DFT results

According to r2SCAN+rVV10 with PBEsol's Born charges and ε∞, perovskite SrTiO3 with 4 Ba for Sr in 8 formula units (one quasi-random cell, (110) film at -2% biaxial strain, space group Ama2, pseudocubic axes a ≤ b, single domain at 0 K and fixed strain) (remark: this method missed its lab check; for one orientation of the dopants; seems to include a switch that may be irreversible; the cell is polar, so this may be a frozen ferroelectric's response; r2SCAN+rVV10 missed a lab check of how strain shifts anatase's soft mode; omits the quantum motion that keeps real SrTiO3 non-polar) has an induced OOP polarization at 1 MV/cm (dielectrically softer sense) of 57.44 μC cm⁻² and a stored energy density at an out-of-plane field of 1 MV/cm in the softer direction of 2.54 J/cm³.